crystal, space group, case, method, remark, result
D03 Fe3Ga, Fm-3m, "V substituting for Ga, 1 in 8", PBEsol+DMFT, -, largest lasting moment of a d shell in the paramagnet 2.453 μB; largest instantaneous moment of a d shell 2.697 μB
Mg2Ru2Sn, -, "(100) slab, thickness t ≈ 10 Å (ordered-cell indices)", HISS, -, calculated band gap 0.00 eV
Rh4PtAl5, "P4/mmm, #123", "(110)-oriented surface, 4.2 Å thick", PET-OMat-S (machine-learned potential), -, surface energy 1.69 J/m²
BaSrAg2Te2F2, P4mm, "Pb substituting for Sr, 1 in 4", DFT-PBEsol, -, substitution energy 3.80 eV
Nb2VMo, "F-43m, #216", "substitutional Zr impurity at the vanadium site, 1 out of 8", r²SCAN+SOC, -, substitution energy 0.56 eV
CrPSe4, "P-1, #2", "neutral interstitial Li, 36-site supercell", TASK, -, calculated widest gap near the Fermi level 0.566 eV; calculated gap between filled and empty levels 0.000 eV
Cs2SrZn2Se4, C2/m, "(010) surface, 8.4 Å film", MS0, -, electron affinity 2.30 eV
V2Sn2S5Se3, Pm, "Pb substituting for Sn (next to 3 S and 3 Se), 1 in 4", r²SCAN+D3(BJ), -, lattice constant a 6.445 Å; lattice constant b 3.534 Å; lattice constant c 11.53 Å; mean distance from the doped site to its 6 nearest neighbours 2.734 Å; change in volume per atom 1.302 %
Cs2Mn3Se4, "Ibam, #72", "neutral Mn self-interstitial, 36-site supercell", DFT (LDA), not the ground state, net spin moment of the cell 63 μB; largest spin moment on one atom 4.716 μB
perovskite LuGaO3, -, "(100)-oriented surface, 8.3 Å thick", DFT-r2SCAN, -, ionization potential 6.43 eV
PbBiO2F, "P2_1/m, #11", "substitutional Sn impurity at the Pb site, 1 out of 6", DFT (LDA), -, calculated widest gap near the Fermi level 1.663 eV; calculated gap between filled and empty levels 1.663 eV
ordered Na0.625Li0.375, "Im-3m, #229", "substitutional Hf impurity at the Na site (next to 8 Na), 1 out of 20", AM05, doubtful: it includes the strain energy of another functional's geometry, substitution energy 3.58 eV
ordered CdGa4P4Se0.5S0.5, "Pm, #6", -, GAM, -, mean electron effective mass 0.16 electron masses
SrLa2SnO6, "R-3, #148", "substitutional K impurity at the Sr site, 1 out of 4", MS0, doubtful: it includes the strain energy of another functional's geometry, substitution energy 4.78 eV
K3H2F, "P-3m1, #164", -, DFT-HSE06, -, shear modulus (Hill average) 13.07 GPa; Young's modulus (Hill average) 31.85 GPa; elastic constant C11 35.98 GPa; elastic constant C12 9.81 GPa; elastic constant C13 10.93 GPa; elastic constant C33 34.64 GPa
MgRuNiAl, "F-43m, #216", -, optB86b-vdW, -, density of states within about 0.4 eV of the Fermi level 0.447 states/eV per atom